Within HSE, the Sc(Hf)-W(Hf) complex in HfZrO₄ (Pc, No. 7) (polar orthorhombic phase, Hf and Zr in alternate (001) planes, charge 0, spin 1/2, about C1 symmetry, nucleus: Sc with 7 O at 2.06 to 2.49 Å, part of the defect, 3.57 Å from the atom with the most spin) (remark: transition-metal guests' couplings missed their lab check) is found to have an isotropic ⁴⁵Sc hyperfine coupling a of -0.37 MHz and an axial ⁴⁵Sc hyperfine coupling b (A∥ = a + 2b) of 0.37 MHz.